Calculated properties

* Cu4Ca3BaN4 (space group P-42m): DFT (r2SCAN) mean atomic volume 16.3 Å3/atom
* Ni4HfSc2Ge2Si2 (space group Immm): DFT (r2SCAN) mean atomic volume 14.3 Å3/atom
* InAs5O9 (space group P-3): r²SCAN+rVV10 mean atomic volume 17.6 Å3/atom
* Na3OI (space group Pm-3m): DFT (r2SCAN) mean atomic volume 20.3 Å3/atom